Simulation summary

Formula & Space group & Theory & Remark & Mixing energy relative to Pb$_{4}$CdTe$_{5}$ and Pb$_{4}$CdSe$_{5}$ in the I4/m structure [meV atom⁻¹] \\
\hline
monoclinic Pb$_{4}$CdTe$_{3}$Se$_{2}$ & C2/m & PET-MAD-S 1.6 (machine-learned potential) & doubtful: the cell and its end members may not have kept one structure & 15.99 \\
monoclinic Pb$_{4}$CdTe$_{2}$Se$_{3}$ & Cm & BEEF-vdW & doubtful: the cell and its end members may not have kept one structure & 11.24 \\